{"formula": "gas-phase CO elimination from W(CO)(NO)⁻ yielding W(NO)⁻", "xc": "ωB97M-V//ωB97X-D3(BJ)", "remark": "not checked against measurements; spin-contaminated; a ground state's spin is unsure", "dissociation energy at 0 K [eV]": 1.44}
{"formula": "N2 molecule at an interstitial site in amorphous InGaZnO with an In:Ga:Zn ratio of 1:1:2", "case": "at a site beside a void where it rests at charge 0 as an N2 molecule, with N bonded to no metal, and N bonded to no metal, Fermi level at the conduction band minimum, against N2 gas", "xc": "DD-PBE0", "remark": "a learned potential made the glass; not checked against measurements; without dispersion; one site in one model; includes a lasting rearrangement of the glass", "formation energy (charge 0) [eV]": 1.32}